Simulation summary

Crystal, Space group, Case, Theory, Remark, Result
H/Ge(001)-(2×1), -, "neutral Bi atom on Ge's site, 1.28 nm² slab cell", r2SCAN+rVV10, -, "mean nearest-neighbour Bi–host distance in the third atomic layer, between dimer rows 2.73 Å; mean bond length of Bi to its host neighbors in the third layer below a dimer row 2.69 Å; average Bi bond length to host neighbours, layer 4 (between dimer rows) 2.72 Å; average Bi–host bond length, fourth atomic layer, beneath a dimer row 2.67 Å; mean Bi-host bond distance (Bi in the 6th atomic layer) 2.70 Å; average length of the Bi–host bonds in the ninth atomic layer 2.69 Å"
α-quartz SiO2, P3221, "Ge on Si's site next to interstitial Li, charge 0, spin 1/2, about C1 symmetry, nucleus: O with 2 Si at 1.61 Å, 3.35 Å from the atom with the most spin", HSE, this charge is never the stable one, p-orbital spin population in the atom's PAW sphere 0.007 electrons
amorphous oxide with a metal composition of In:Ga:Zn = 3:1:1, -, "O atom (neighbours Ga at 1.86 Å (which has 4 O), In at 2.03 Å (4 O), Zn at 2.07 Å (4 O); 2.88 Å from the defect) at an O vacancy (charge +2; the missing O was bonded to 4 In; nearest metals In at 2.2 Å, In at 2.5 Å, In at 2.6 Å, In at 2.7 Å and In at 3.1 Å)", r2SCAN with half a core hole, such values missed their lab check; a learned potential made the glass, O K-edge XAS onset shift vs. the same atom in the defect-free structure -1.48 eV; E_centroid(with defect) − E_centroid(without defect) for the same atom's O K-edge absorption -0.44 eV
one substitutional ruthenium atom on the molybdenum sublattice 0.1 Å beneath the Mo/Si-terminated (110) facet of tetragonal-phase MoSi2, -, -, RPBE on rescaled rev-vdW-DF2 geometries, the same calculation in rev-vdW-DF2 missed its lab check on pure metals, "ΔE_sub (Ru from Ru(s), Mo to Mo(s)) -1.07 eV; seg. energy (ref. like site at depth 4.6 Å, negative favors this site) -1.43 eV"
monoclinic zirconium(IV) oxide, -, "Sc–vacancy defect pair (ScZr–VO), O site (3 × Zr, 2.05–2.16 Å), q = +1", r²SCAN, -, QTAIM charge of a single O atom 2.0 Å away from the defect centre -1.31 e; QTAIM charge of a single O atom 2.1 Å away from the defect centre -1.31 e; QTAIM charge of a single O atom 2.3 Å away from the defect centre -1.36 e; QTAIM charge of a single O atom 2.4 Å away from the defect centre -1.35 e; QTAIM charge of a single Zr atom 2.8 Å away from the defect centre 2.62 e; QTAIM charge of a single O atom 2.9 Å away from the defect centre -1.32 e
clean h-La2O3(0001) surface, -, "ordered monolayer of the sulfonic acid C4H10O3S (R-SO3H → RSO3* + H*, R = butyl, H* on a surface anion)", rev-vdW-DF2, "this kind of calculation missed its lab check; at one density or more, includes a rearrangement of the surface", "packing density with the lowest energy per molecule among 2.99, 3.74 and 4.99 3.74 molecules/nm²"
aqueous cleavage of the Si-Si bond of SiF3-SiH2PH2 (a cluster model of phosphorus-doped silicon) by OH⁻, -, "microsolvated by 3 extra waters, 1 mol/L etchant, associative route", DLPNO-CCSD(T)/CBS//B3LYP-D4 plus ωB97M-V/SMD solvation, "this method missed its lab check; no saddle was found, so a constrained structure stands in for it", Gibbs free energy of the first transition state (Si-O bond formation and H transfer) relative to the separated reactants at 25 °C 47.5 kJ/mol
regular N atom near the interface of nitrided SiO2 on the polar faces of 4H-SiC, -, "1.2 Å into the amorphous SiO2 from interface 1, the Si face, (0001), of 4H-SiC against nitrided SiO2, total charge +1, reaction: H in a bond of the channel → H on the interface's N", r²SCAN, one path at one site in one model; only H's modes are counted; not checked against measurements, "zero-point vibrational energy (ZPVE) correction to the forward barrier height, with H -0.115 eV; ZPE correction to the forward barrier (D) -0.082 eV; ZPVE correction to the reverse reaction barrier with H -0.178 eV; zero-point energy correction to the reverse barrier for deuterium -0.126 eV; reaction-energy shift from zero-point motion for ¹H 0.063 eV; ZPE(final state) − ZPE(initial state), D isotope 0.044 eV"
protonolysis reaction RhClF5(g) + HCl(g) → RhCl2F4(g) + HF(g), -, -, transition-state theory with Eckart tunneling on PBE0-D3(BJ)//ωB97X-D3(BJ), "the same calculation in ωB97M-V missed its lab check on rates; in ωB97M-V at 300 °C it's limited by collisions, so only an upper bound; overstated, as the saddle lies below the reactants; another path may be far faster", log10 k_HPL at 100 °C (k in cm³/molecule/s) -9.4; log10 k_HPL at 200 °C (k in cm³/molecule/s) -9.6; log10 k_HPL at 300 °C (k in cm³/molecule/s) -9.8; log10 k_HPL at 400 °C (k in cm³/molecule/s) -10.0
charge-compensated Lu-doped tetragonal HfO2 (P42/nmc) with Lu on 6.25% of cation sites and vacancies on 1.56% of O sites, -, "in-plane lattice fixed to the polar phase's (111) plane at +2% biaxial strain, most stable orientation of this phase, one Hf30Lu2O63 special quasirandom structure", LDA, "not checked against measurements; the tetragonal cell is distorted, and is tetragonal only on average", short lattice constant of the pseudocubic cell 5.040 Å; intermediate pseudocubic lattice parameter 5.058 Å; longest pseudocubic lattice parameter 5.138 Å
a 3-atom Sn cluster on Rh(111), -, "lowest form found, unreacted with the surface", r2SCAN+rVV10, this method missed its lab check; the program warned about an electronic state; the slab's magnetism may be an artefact, energy released per atom when isolated adatoms aggregate into the cluster (positive if exothermic) 0.07 eV; energy cost of splitting off one atom as an isolated adatom 0.11 eV; binding energy per atom relative to free atoms (positive = bound) 5.00 eV
amorphous oxide of In and Ga in the atomic ratio 1:2, -, "Ga atom (bonded to 5 O; 3.53 Å from the defect) at an O vacancy holding one H (charge -1; as H on metal; the missing O was bonded to 2 In and 1 Ga; nearest metals In at 1.9 Å, In at 1.9 Å, Ga at 1.9 Å, In at 3.3 Å and Ga at 3.5 Å)", LAK on r2SCAN geometries, "such values missed their lab check; a learned potential made the glass; metals trap two of the electrons, and in HSE06 such forms are almost never as stable as charge +1; the sign means little, as η is near 1", ⁷¹Ga quadrupole coupling C_Q (eQV_zz/h) -13.0 MHz
amorphous oxide with a metal composition of In:Ga:Zn = 10:1:1, -, "O atom (bonded to 2 In and 1 Ga; 2.75 Å from the defect) at an O vacancy (charge 0; the missing O was bonded to 2 In, 1 Ga and 1 Zn; nearest metals In at 1.4 Å, Ga at 1.7 Å, In at 2.5 Å, Zn at 2.6 Å and In at 3.5 Å)", r²SCAN, such values missed their lab check; a learned potential made the glass, ¹⁷O quadrupolar coupling constant C_Q 4.54 MHz; asymmetry parameter of the nuclear quadrupole interaction 0.42
rutile GeO2, P42/mnm, "interstitial H, charge +1, no free-carrier scattering, 1e20 defects/cm³", r2SCAN + T-matrix and Boltzmann transport, this method missed its lab check on dopants that give free carriers; the defect's scattering is probably a little low, average inverse relaxation time for phonon-defect scattering at 1.5 THz 0.12 ns⁻¹; average inverse relaxation time for phonon-defect scattering at 2 THz 0.35 ns⁻¹; average inverse relaxation time for phonon-defect scattering at 3 THz 2.0 ns⁻¹; average inverse relaxation time for phonon-defect scattering at 4 THz 8.7 ns⁻¹; average inverse relaxation time for phonon-defect scattering at 6 THz 30 ns⁻¹; average inverse relaxation time for phonon-defect scattering at 8 THz 31 ns⁻¹
interstitial O near SiO2 on polar GaN faces, -, "0.2 Å into the GaN from interface 1, the Ga face, (0001), of GaN against SiO2, bonded to 4 Ga at charge +2, bonded to 3 Ga at charge -2", HISS, one site in one model; includes a wider rearrangement of the stack; the defect moves or rebonds away from this site; its depth differs with its charge; the same calculation in HSE06 missed its lab check, effective correlation energy U for defect charge q = +1 0.34 eV
"Si substituted for the threefold-coordinated Al of a dangling bond backed by three N, near the interface of Si3N4 with the polar faces of Al0.25Ga0.75N", -, "0.7 Å deep in Al0.25Ga0.75N, measured from interface 1, its cation face (0001) adjoining Si3N4", HSE, one site in one model; the defect moves or rebonds away from this site; a hybrid's energy for a metal is a doubtful reference; not checked against measurements, passivation reaction energy (negative if exothermic) exchanging atoms with Si and fcc Al (Fermi level at mid-gap of Al0.25Ga0.75N) 1.17 eV
the gas-phase ion-pair formation e⁻ + HfBr(NMe2)2 → HfBr(NMe2)⁻ + NMe2⁺ (rearranged) + e⁻, -, -, r2SCAN-D4//ωB97X-D3(BJ), not checked against measurements, thermochemical reaction threshold ΔE(0 K) 9.30 eV
HfZrO4, Pc, "Ga on Hf's site next to Si on Hf's site, polar orthorhombic phase, Hf and Zr in alternate (001) planes, charge 0, spin 1/2, about C1 symmetry, nucleus: Hf with 7 O at 2.10 to 2.27 Å, 3.61 Å from the atom with the most spin", HSE, "a lower, rearranged state exists", Voronoi spin population of the atom 0.000 electrons
α-aluminum(III) oxide, -, "Cd substituting for Al (CdAl), charge +1, spin 1, about C3 symmetry, nucleus: Al with 6 O at 1.82 to 1.96 Å, 1.9 Å from the atom with the most spin, mean of 3 alike", r2SCAN on HSE06 geometries, the isotropic part lacks core polarization, isotropic hyperfine parameter a for ²⁷Al -5.91 MHz; b(²⁷Al) = (A∥ − A_iso)/2 -0.24 MHz
amorphous In-Zn oxide (In:Zn = 1:3), -, "Zn atom (bonded to 3 O; to 4 O without the defect; 1.77 Å from the defect) at an O vacancy (charge 0; the missing O was bonded to 4 Zn; nearest metals Zn at 1.6 Å, Zn at 1.8 Å, Zn at 1.9 Å, Zn at 2.1 Å and Zn at 3.5 Å)", r²SCAN, such values missed their lab check; a learned potential made the glass, C_Q(⁶⁷Zn) 13.2 MHz; asymmetry parameter of the nuclear quadrupole interaction 0.56
2×1-reconstructed (100) face of silicon with each row consisting of identically oriented NH2–Si–Si–H dimers, -, "band of the Hf-Cl stretch of Cl bonded to Hf (mixed with the motion of the slab's own bonds; the higher in wavenumber of 2 such; one mode per cell) at the reacting site after the step N-H* + HfCl4 → N-HfCl3* + HCl, lateral cell size 1.2 nm²", r2SCAN+rVV10, "not checked against measurements; the product may have lower forms; less sure, as it couples to atoms that were held", "infrared intensity I⊥ (per cell, field perpendicular to the surface plane) 30 km/mol"
a-Al2O3 on a-InGaZn4O7, -, "O atom (bonded to 2 Al at 1.80 to 1.97 Å, 1 Ga at 1.89 Å and 1 Zn at 2.19 Å; 4.6 Å from the defect's centre; 0.4 Å into the amorphous Al2O3 from the interface) at an O vacancy (charge +2; 1.4 Å into the amorphous InGaZn4O7 from the interface) in a stack", HSE, one small model of the interface, IAO atomic charge of oxygen in the electronic ground state -0.90 e
cubic aluminium arsenide, -, "Mn substituting for Al (MnAl), lowest-energy structure taken separately for each charge", HSE, not checked against measurements, "Ω_rel at q = 0 4.2 Å³; biaxial strain coefficient of the formation energy, (001) plane, tensile strain positive, charge state q = 0 -21 meV/%; minimum ∂E_form/∂ε over orientations, uniaxial tension along [110] with lateral relaxation, charge state 0 -32 meV/%; maximum ∂E_form/∂ε over orientations, uniaxial tension along [110] with lateral relaxation, charge state 0 12 meV/%"
entrance-channel complex of the gas-phase Rh(NH2)2F4 + NH3 → Rh(NH2)3F3 + HF protolysis, -, quartet PES, ωB97M-V//ωB97X-D3(BJ), not checked against measurements, enthalpy at 298 K with respect to the infinitely separated reactants -36.1 kJ/mol
O interstitial near the amorphous Al2O3/monolayer MoS2 interface, -, "0.2 Å into the monolayer MoS2 from interface 1, bonded to 1 S at charge 0, bonded to 1 Al + 1 S at charge -2", r2SCAN+rVV10, one site in one model; shallow levels aren't counted; includes a wider rearrangement of the stack, stable charge state across the band gap of monolayer MoS2 0.00 e
pristine nickel (111) substrate, -, "surface Ni atom (bonded to 2 H and 9 Ni; 0.1 Å above the adsorbate-free surface's top heavy atom) beside the adsorbed product of the step H2 → H* + H* (H2 dissociates at a bond to H), coverage = 1.20/nm2", RPBE ΔSCF on r2SCAN+rVV10 geometries, the product may have lower forms; about the mean of a spin-split line, Ni 2p3/2 core-level shift with respect to the substrate line -0.04 eV
the aqueous cleavage of the Si-H bond of SiH(GeH3)2-H (a cluster model of SiGe) by F⁻ with NH4⁺, -, "3 further explicit waters, etchant at 1 mol/L, its parts already together, associative path", LC-ωPBE-D3(BJ)/SMD//B3LYP-D4, this method missed its lab check, "reactant-complex free energy at 25 °C, referenced to the free reactants 25.2 kJ/mol; G(TS1) − G(separated reactants) for Si–F formation at 25 °C 70.1 kJ/mol; Gibbs energy of the addition intermediate at 25 °C measured from the isolated reactants 60.4 kJ/mol; G(TS2) − G(separated reactants) for the Si–H bond-breaking and H-transfer step at 25 °C 103.4 kJ/mol; relative free energy of the product complex (PC) at 25 °C, with the sum of the isolated reactants set to zero -1.1 kJ/mol"
(001) SnF4, -, "reaction Sn(OCH3)3* + F* → Sn vacancy + SnF(OCH3)3(g) at a top Sn atom (originally bonded to 6 F), lateral cell area of 1.65 nm²", HSE06-D3(BJ)//r2SCAN+rVV10, not checked against measurements, energy change on desorption of the etch product 4.35 eV
gas-phase decomposition of the AsCl2(NiPr2)⁻ anion to NiPr2⁻ and neutral AsCl2, -, -, ωB97M-V//ωB97X-D3(BJ), not checked against measurements, dissociation energy at 0 K 3.12 eV
single adatom of Pb on a one-layer-thick WSe2 sheet, -, -, rev-vdW-DF2, the same calculation in r2SCAN+rVV10 missed its lab check on metal adatoms, adsorption energy relative to the free atom (negative = bound) -0.944 eV
amorphous oxide with a metal composition of In:Ga:Zn = 5:1:6, -, "O atom (bonded to 2 In and 2 Zn at 1.97 to 2.24 Å), undefected host, quenched structure no. 6", LAK on r2SCAN geometries, such values missed their lab check; a learned potential made the glass, ¹⁷O quadrupolar coupling constant C_Q 1.78 MHz
"(001) facet of monoclinic-phase HfO2, fluorinated to 7.6 bridging F per nm²", -, "surface O atom (bonded to 2 Hf, and to Si of the adsorbate; level with the adsorbate-free surface's top heavy atom) beside reacted SiCl4 (split into Cl3Si (on Hf and O) and Cl (on Hf)), coverage = 0.95/nm2", r2SCAN ΔSCF on r2SCAN+rVV10 geometries, "its lab check passed, but had no case like this; one of several forms of this termination; the surface is metastable, as it has a lower form; other products may be lower", "O 1s BE (vs. E_vac of the adsorbate-free surface, one-point calibration to experiment) 537.65 eV; O 1s core-level shift with respect to the substrate line 1.21 eV; initial-state component of the O 1s binding energy shift with respect to the substrate line 0.60 eV; final-state contribution to the O 1s core-level shift relative to the substrate peak 0.61 eV"